DFT results

rev-vdW-DF2 gives a substitutional Ta impurity at a lattice site 2.3 Å beneath the (111) surface of Pt (remark: this method missed its lab check on pure metals) a substitutional energy of Ta at the Pt site (μ_Ta and μ_Pt from the pure solids) of -3.93 eV and an E_seg (vs. equivalent site 4.6 Å deep, negative when this site is preferred) of -0.31 eV.

RPBE on rescaled rev-vdW-DF2 geometries gives Ga in place of one Co atom 0.2 Å below the Al/Co-terminated CoAl(110) surface (remark: the same calculation in rev-vdW-DF2 missed its lab check on pure metals) a formation energy of substitutional Ga on the Co site relative to GaH3(g) − 3/2 H2(g) and ferromagnetic Co(s) of -1.34 eV and an E_seg (vs. equivalent site 4.1 Å deep, negative when this site is preferred) of -2.19 eV.